At the r2SCAN+rVV10 level, rhombohedral bismuth(01-12) on tetragonal trinickel phosphide (101) shows an ideal work of separation (W_sep) of 1.81 J m⁻², a shortest film–substrate distance of 2.65 Å and a contact potential difference Φ(Bi) − Φ(Ni3P) of -0.973 eV. At the r2SCAN+rVV10 level, tetragonal tellurium dioxide (101) on orthorhombic SrSi6N8(100) shows an ideal work of separation (W_sep) of 2.00 J m⁻², a shortest film–substrate distance of 1.62 Å and an interface dipole of -0.352 eV. At the r2SCAN+rVV10 level, cubic barium fluoride (110) on tetragonal silver aluminum selenide (103), lattice match 3 shows an ideal work of separation (W_sep) of 0.414 J m⁻², a shortest film–substrate distance of 1.72 Å and an interface dipole of -1.35 eV. According to r2SCAN+rVV10, cubic tantalum carbide (100) on fcc platinum(100) has an ideal work of separation (W_sep) of 3.57 J m⁻², a shortest film–substrate distance of 2.18 Å and a contact potential difference Φ(TaC) − Φ(Pt) of -2.18 eV. According to r2SCAN+rVV10, cubic zinc sulfide (111)A on ε-GaSe(0001) has an ideal work of separation (W_sep) of 0.377 J m⁻², a shortest film–substrate distance of 2.97 Å and an interface dipole of 0.599 eV. According to r2SCAN+rVV10, monoclinic zinc metasilicate (010) on tetragonal copper aluminum disulfide (101) has an ideal work of separation (W_sep) of 1.02 J m⁻², a shortest film–substrate distance of 1.73 Å and an interface dipole of -0.879 eV. According to r2SCAN+rVV10, Fm-3m CaS(100) on Fm-3m BaO(100), fit 2 has an ideal work of separation (W_sep) of 0.426 J m⁻², a shortest film–substrate distance of 2.24 Å and an interface dipole of 1.20 eV. According to r2SCAN+rVV10, C2/m Ga2O3(100) on F-43m CdS(100) has an ideal work of separation (W_sep) of 0.545 J m⁻², a shortest film–substrate distance of 2.35 Å and an interface dipole of 0.0990 eV. According to r2SCAN+rVV10, rock-salt lithium fluoride (100) on antifluorite lithium oxide (111) has an ideal work of separation (W_sep) of 0.527 J m⁻², a shortest film–substrate distance of 1.96 Å and an interface dipole of 0.265 eV. At the r2SCAN+rVV10 level, hexagonal ruthenium(10-10) on tantalum nitride (10-10) [P-62m] shows an ideal work of separation (W_sep) of 4.39 J m⁻², a shortest film–substrate distance of 2.14 Å and a contact potential difference Φ(Ru) − Φ(TaN) of 0.302 eV. At the r2SCAN+rVV10 level, monoclinic strontium dialuminate (001) on orthorhombic zinc orthostannate (100) [spinel (110)] shows an ideal work of separation (W_sep) of 1.84 J m⁻², a shortest film–substrate distance of 1.74 Å and an interface dipole of -0.270 eV. According to r2SCAN+rVV10, 4H-CdBr2(0001) [4H polytype] on tetragonal platinum(II) sulfide (101) has an ideal work of separation (W_sep) of 0.260 J m⁻², a shortest film–substrate distance of 3.39 Å and an interface dipole of -0.241 eV.